Simulation summary

Compound	Symmetry	Theory	Result	observed
tetragonal BeMgF$_4$	I4$_1$/a	DFT-r2SCAN	density 3.36 g/cm³; energy above competing phases 81 meV/atom; cohesive energy 5.09 eV/atom	-
monoclinic Fe$_3$V$_{17}$Sb$_{16}$	P2	DFT-r2SCAN	density 6.88 g/cm³; energy above competing phases 98 meV/atom; cohesive energy 3.88 eV/atom; states at Fermi level 0.38 per eV per atom	-
rhombohedral Cu$_3$YS$_3$	R$\bar{3}$	DFT-r2SCAN	density 5.10 g/cm³; energy above competing phases -3 meV/atom; cohesive energy 4.53 eV/atom	Cu3YS3 (trigonal, P-3): density 4.7 g/cm³ (pycnometric)
tetragonal Co$_2$Fe$_2$LaKAs$_4$	P$\bar{4}$m2	DFT-r2SCAN	density 5.94 g/cm³; energy above competing phases 87 meV/atom; cohesive energy 4.06 eV/atom; states at Fermi level 0.25 per eV per atom	-
tetragonal LiCsTe	P4/nmm	r²SCAN+rVV10	density 4.29 g/cm³; energy above competing phases -54 meV/atom; cohesive energy 2.91 eV/atom	-
trigonal Cu$_3$KS$_2$	P$\bar{3}$m1	DFT-r2SCAN	density 3.49 g/cm³; energy above competing phases -14 meV/atom; cohesive energy 3.67 eV/atom	Cu3KS2 (CsAg3S2 type, C2/m): density 4.46 g/cm³ (X-ray density, X-ray diffraction)
tetragonal NbTi$_4$N$_5$	I4/mmm	DFT-r2SCAN	density 6.03 g/cm³; energy above competing phases 51 meV/atom; cohesive energy 6.68 eV/atom; states at Fermi level 0.41 per eV per atom	-
tetragonal Ti$_2$NiMgNa$_4$O$_8$	P4/mmm	r²SCAN+U	density 3.99 g/cm³; energy above competing phases 295 meV/atom	-
trigonal Zr$_6$CsO$_6$N$_3$	P$\bar{3}$1m	DFT-r2SCAN	density 5.06 g/cm³; energy above competing phases 119 meV/atom; cohesive energy 6.86 eV/atom; states at Fermi level 0.27 per eV per atom	-
orthorhombic ZnBa$_2$Se$_3$	Pnma	r²SCAN+rVV10	density 5.42 g/cm³; energy above competing phases -17 meV/atom; cohesive energy 4.26 eV/atom	-
Y4AgHg3	Im-3m	DFT-r2SCAN	density 8.84 g/cm³; energy above competing phases -1 meV/atom; cohesive energy 3.13 eV/atom; states at Fermi level 0.53 per eV per atom	-
cubic In$_2$IrLi	Fm$\bar{3}$m	DFT-PBEsol	density 10.64 g/cm³; energy above competing phases -28 meV/atom; states at Fermi level 0.37 per eV per atom	-
trigonal Hg$_4$Ti$_3$B$_4$	P$\bar{3}$m1	r²SCAN+rVV10	density 10.78 g/cm³; cohesive energy 4.51 eV/atom; states at Fermi level 0.388 per eV per atom	-
monoclinic GaZn$_2$Li$_4$SbS$_8$	C2	r²SCAN+rVV10	density 3.08 g/cm³; energy above competing phases 34 meV/atom; cohesive energy 3.51 eV/atom	-
trigonal Zr$_3$KO$_2$N$_2$	P$\bar{3}$m1	DFT-r2SCAN	density 5.92 g/cm³; energy above competing phases 79 meV/atom; cohesive energy 6.45 eV/atom; states at Fermi level 0.25 per eV per atom	-
cubic Pd$_3$La$_2$O$_9$	I23	DFT-r2SCAN	density 6.59 g/cm³; energy above competing phases -14 meV/atom; cohesive energy 4.96 eV/atom	-